Calculated properties

compound; space group; method; result
Cs2ReIBr5; I4mm; r2SCAN+rVV10 shifted to the HSE06 gap; "long-wavelength index of refraction 2.01; electronic part of the relative permittivity (εel) 4.04; refractive index n (λ = 589 nm) 2.12; long-wavelength refractive-index anisotropy 0.059; Δn at 589 nm 0.093; photon energy at which the direct absorption coefficient reaches 1 μm⁻¹ 2.92 eV"
KAgMgS2; P2/c; r2SCAN+rVV10 shifted to the HSE06 gap; "long-wavelength index of refraction 2.10; electronic part of the relative permittivity (εel) 4.41; refractive index n (λ = 589 nm) 2.19; long-wavelength refractive-index anisotropy 0.057; Δn at 589 nm 0.067; νd 16"
C4H3CuI2N2; P212121; r2SCAN+rVV10 shifted to the HSE06 gap; "long-wavelength index of refraction 2.03; electronic part of the relative permittivity (εel) 4.13; refractive index n (λ = 589 nm) 2.16; long-wavelength refractive-index anisotropy 0.326; Δn at 589 nm 0.424; photon energy at which the direct absorption coefficient reaches 1 μm⁻¹ 2.42 eV"
EuCuSeF; P4/nmm; r2SCAN shifted to the HSE06 gap; "long-wavelength index of refraction 2.42; electronic part of the relative permittivity (εel) 5.87; refractive index n (λ = 589 nm) 2.64; long-wavelength refractive-index anisotropy 0.133; Δn at 589 nm 0.211; photon energy at which the direct absorption coefficient reaches 1 μm⁻¹ 2.26 eV"
SiSeS; P21/c; r2SCAN+rVV10 shifted to the HSE06 gap; "long-wavelength index of refraction 2.27; electronic part of the relative permittivity (εel) 5.14; refractive index n (λ = 589 nm) 2.36; long-wavelength refractive-index anisotropy 0.199; Δn at 589 nm 0.237; νd 19"
KC6HO4Cl2·2H2O; P21/c; r2SCAN+rVV10 shifted to the HSE06 gap; "long-wavelength index of refraction 1.95; electronic part of the relative permittivity (εel) 3.78; refractive index n (λ = 589 nm) 2.39; long-wavelength refractive-index anisotropy 0.209; Δn at 589 nm 0.453; photon energy at which the direct absorption coefficient reaches 1 μm⁻¹ 2.25 eV"
Li2Ca4Si4O13; P-1; r2SCAN shifted to the HSE06 gap; "long-wavelength index of refraction 1.63; electronic part of the relative permittivity (εel) 2.67; refractive index n (λ = 589 nm) 1.65; long-wavelength refractive-index anisotropy 0.016; Δn at 589 nm 0.017; νd 67"
GaCrV2O6; R3; r2SCAN+U shifted to the HSE06 gap; "long-wavelength index of refraction 2.20; electronic part of the relative permittivity (εel) 4.84; refractive index n (λ = 589 nm) 2.30; long-wavelength refractive-index anisotropy 0.035; Δn at 589 nm 0.048; photon energy at which the direct absorption coefficient reaches 1 μm⁻¹ 2.66 eV"